Computed values

Compound  Case  Functional  Remark  Result
amorphous In-Ga-Zn-O (In:Ga:Zn = 3:2:1)  In atom (bonded to 6 O; 3.68 Å from the defect) at an O vacancy holding two H (charge 0; as two H on metals; the missing O was bonded to 3 In and 1 Ga; nearest metals In at 2.1 Å, Ga at 2.2 Å, In at 2.4 Å, In at 2.4 Å and Ga at 3.7 Å)  r²SCAN  such values missed their lab check, which had only other elements; a learned potential made the glass  quadrupole coupling C_Q of ¹¹⁵In -164 MHz; field-gradient asymmetry η 0.86
amorphous Ga-Zn oxide (Ga:Zn = 2:1)  O atom (bonded to 3 Ga at 1.81 to 1.92 Å), defect-free, quenched sample 7  HSE06 on r2SCAN geometries  such values missed their lab check; a learned potential made the glass  quadrupole coupling C_Q of ¹⁷O 5.46 MHz